{"formula": "(10-11) GeSb2Se2Te2 surface", "sg": "#166", "case": "film thickness 10.6 Å", "xc": "r2SCAN+rVV10", "ionization potential [eV]": 4.63}
{"formula": "Ni3RuLa2As4", "sg": "#21", "case": "substitutional phosphorus impurity at the arsenic site (site 2 of 3), 1 in every 12 substituted", "xc": "PBEsol", "near-Fermi-level density of states (DOS, window half-width ≈ 0.4 eV) [states/eV per atom]": 0.553}